crystal, space group, system, functional, remark, result
nickel monoaluminide, Pm-3m, "Zr randomly substituted for Al, 2.8 defects per 100 lattice sites, i.e. 6% of the Al sublattice", DFT (PBEsol), -, theoretical density 6.19 g/cc; relative volume difference from the pristine crystal with the same number of sites (uncertain by 0.5 percentage points or more) 2.7 %
SiO2/4H-SiC(1-100) interface, -, Si atom (bonded to 3 C at 1.94 to 1.96 Å; 0.0 Å from the defect's centre; 0.2 Å into the 4H-SiC from the interface) at a Si dangling bond (backed by three C) (charge -1; 0.2 Å into the 4H-SiC from the interface) in a stack, r2SCAN ΔSCF on HSE06 geometries, atoms' shifts narrowly missed their lab check; one small model of the interface; the frozen core made Si's shifts 12% too large in test molecules, Si 2p chemical shift relative to the same atom in the absence of the defect -2.09 eV
O_i point defect near the interface of a-HfO2 on a-InGaZn4O7, -, "within amorphous InGaZn4O7, 4.0 Å off interface 2, attached to 1 O in charge state q = +2, to 4 Zn in charge state q = -2", HSE06 hybrid DFT, one site in one model; not converged with the cell's size; this method missed its lab check; includes rebonding, vertical charge transition level above the VBM of amorphous InGaZn4O7 (charge +2 → +1) 2.75 eV; E_relax after vertical transition (+2 → +1) 1.65 eV; configuration coordinate displacement ΔQ for the +2/+1 transition 9.9 amu^½ Å
bond-breaking step CH3CH(CH3)OH* → CH3C(CH3)OH* + hydrogen adatom on molybdenum (110) with a preadsorbed (CH3)3CN density of 2.9 nm⁻², -, 1.75 nm² surface supercell, r2SCAN+rVV10//rev-vdW-DF2, the same calculation in rev-vdW-DF2 missed its lab check on clean surfaces' barriers, "forward barrier Ea,fwd, referenced to the adsorbed reactant 1.31 eV; ETS relative to the gas-phase reactant 0.72 eV"
beta-Ga2O3, C2/m, "Br on O's site, threefold (two octahedral Ga neighbors) O site, charge +1, no free-carrier scattering, 1e20 defects/cm³", r2SCAN + T-matrix and Boltzmann transport, this method missed its lab check on dopants that give free carriers; the defect's scattering is probably a little low, mean phonon-defect scattering rate τ⁻¹ at a frequency of 1.5 THz 2.8 ns⁻¹; mean phonon-defect scattering rate τ⁻¹ at a frequency of 2 THz 19 ns⁻¹; mean phonon-defect scattering rate τ⁻¹ at a frequency of 3 THz 46 ns⁻¹; mean phonon-defect scattering rate τ⁻¹ at a frequency of 4 THz 95 ns⁻¹; mean phonon-defect scattering rate τ⁻¹ at a frequency of 6 THz 100 ns⁻¹
perovskite SrZrO3 with 1 Mg for Sr in 8 formula units, -, "stress-free, space group Pm, pseudocubic axes a ≤ b ≤ c", DFT (PBEsol), not checked against measurements, a-axis lattice constant 4.071 angstrom; cell length b 4.076 angstrom; length of lattice vector c 4.083 angstrom; cell volume divided by the number of formula units 67.75 Å^3; mean interoctahedral B–X–B bond angle 153.0 degrees; largest cell-angle deviation Δθ_max from 90° 1.0 degrees
HfZrO4, Pc, "S on O's site, polar orthorhombic phase, Hf and Zr in alternate (001) planes, charge -1, spin 1/2, on the O site with 1 Hf and 2 Zr at a mean 2.11 Å, about C1 symmetry, nucleus: Zr with 7 O at 2.01 to 2.34 Å, 3.83 Å from the atom with the most spin", PBEsol on HSE06 geometries, "hardly checked against measurements for such a metal; the orbital term is left out, and may be large; the isotropic part lacks core polarization", ⁹¹Zr anisotropic hyperfine coupling constant b (A∥ = a + 2b) 1.20 MHz
reaction Ru(CH3)Cp(CO)2(g) + 2 HCHO(g) → Ru(s) + 3 C2H2(g) + 4 CO(g) + 3 H2(g), -, -, r2SCAN+rVV10//rev-vdW-DF2, "this method missed its lab check, putting depositions too far uphill", reaction energy (electronic) 9.99 eV; Gibbs free energy change at 200 °C for gaseous reactants and products each at 1 bar 4.31 eV; Gibbs free energy change at 300 °C for gaseous reactants and products each at 1 bar 3.31 eV; Gibbs free energy change at 400 °C for gaseous reactants and products each at 1 bar 2.31 eV